DFT results

Within HSE06, Zr2AuAg intermetallic [P4/mmm] is found to have a computed VBM–CBM gap of 0.00 eV.
CsPbInCl6 (cesium lead indium chloride) [P312] was studied in LDA, where its atomic volume equals 33.5 Å³ per atom.